Simulation summary

At the GGA-PBE level, In3AuNi2Sr in Pmmn shows a formation enthalpy of -0.27 eV atom⁻¹. According to HSE06@PBE, MoWTe4 in P-6m2 ((0001) biaxial strain, ε = -0.8%) has a calculated smallest direct gap of 1.540 eV. According to MACE-MPA-0 (machine-learned potential), CoMoSi4 in R-3m (remark: without LO-TO splitting) has a highest optical phonon frequency at Γ of 388 cm^-1. According to r²SCAN, Ti8CN7 in Cmmm (+3% biaxial strain in the (001) plane) has a lattice parameter a of 6.190 Å, a unit-cell edge length b of 12.39 Å, a cell parameter along the c axis of 4.197 Å, a density of 5.087 g cm⁻³, a mean NN distance of 2.099 Å and a minimum distance from C to its nearest neighbors of 2.099 Å.